Within DFT (PBEsol), a (001) film of Cu (about 11 Å thick, with Pt for the outermost Cu) (remark: doubtful) is found to have a density of states within about 0.2 eV of the Fermi level of 0.638 states/eV per atom.
C substituting for N (site 2 of 4) in Mg2GeSiN4 (Pc) (1 in 16) was studied in DFT (PBE), where its substitution energy equals 3.5 eV.
A sheet of δ-GaSe (P63mc) (1 layer) was studied in rev-vdW-DF2, where its mean electron effective mass equals 0.15 electron masses.
Within WC, Hf<sub>Ta</sub> (site 1 of 2) in monoclinic TaNbC (P2/m) (1 in every 8 substituted) is found to have a density of states within about 0.4 eV of the Fermi level of 0.422 states/eV per atom.
The (11-20) surface of wurtzite CdS (P63mc) (4.2 Å film) was studied in DFT (PBE), where its mean distance to the nearest neighbour equals 2.477 Å, its distance between the film's outermost nuclei equals 2.406 Å and its shortest distance between two atoms equals 2.477 Å.
trigonal La<sub>2</sub>NbCrGe<sub>6</sub> (P-3m1) was studied in optB88-vdW (remark: doubtful: it includes the strain energy of another functional's geometry), where its formation energy equals -0.5 eV per atom.
The (110) facet of tetragonal FeCo<sub>4</sub> (I4/mmm) (7.1-Å-thick slab) was studied in EAM (force field), where its surface energy equals 2.0 J/m².
Within MACE-MPA-0+D3(BJ) (machine-learned potential), monoclinic WMoSe<sub>3</sub>Te (C2/m) is found to have a lowest optical phonon at the zone centre (negative if imaginary) of 20.66 cm⁻¹.